DFT results

adsorption structure of HfCl4 on bare, non-hydroxylated β-Mo2N(001) (adsorbed without dissociation, 0.69/nm²) was studied in r2SCAN+rVV10 (remark: the surface is metastable, as it has a lower form), where its shortest Hf_ads–Mo_surf bond distance equals 2.90 angstrom, its shortest Cl_ads–Mo_surf bond distance equals 2.54 angstrom and its largest adsorption-induced change in Hf-Cl bond length equals 0.188 angstrom. Within rev-vdW-DF2, HfCl4 adsorbed on bare Mo(110) (coverage 0.89 per nm², intact) is found to have a shortest Hf_ads–Mo_surf bond distance of 2.73 angstrom.